Simulation summary

When rhombohedral ordered Hf0.375Zr0.625N [#166] is calculated with DFT (r2SCAN), the rigidity modulus is 151 GPa and the modulus of elasticity in tension is 381 GPa.
We ran DFT (r2SCAN) on rhombohedral Ti3Pb4TeO13 [#160] and found that its formation energy per atom is -2.18 eV atom⁻¹.
We ran DFT (r2SCAN) on orthorhombic sodium platinum oxide (NaPt3O6) [#65] (remark: the magnetic order is undecided) and found that its net spin moment is 0.06 μ_B/atom.
When hexagonal Zr2Co17 intermetallic [#194] is calculated with DFT (r2SCAN), the atomic volume is 12.1 Å3/atom.
We ran r2SCAN+U on Na4CrO5 [I4] and found that its formation energy per atom is -1.79 eV atom⁻¹.
We ran DFT (r2SCAN) on the (10-1) surface plane of monoclinic Zr8C3O2 [#12] and found that its surface energy σ is 1.78 J m-2.
We ran DFT (r2SCAN) on rhombohedral iron aluminum carbide (Fe3AlC) [#166] and found that its maximum magnetic moment on an individual atom is 2.13 μ_B, its μ0M is 0.00 T, its magnitude of the spin polarisation of the Fermi-level density of states is 0.00 % and its energetic preference for ferromagnetism over the lowest-lying alternative ordering is -82 meV per magnetic atom.
We ran r2SCAN+rVV10 on the (010) surface plane of orthorhombic potassium indium antimonide (K3InSb2) [#72] and found that its ionisation energy is 2.85 eV.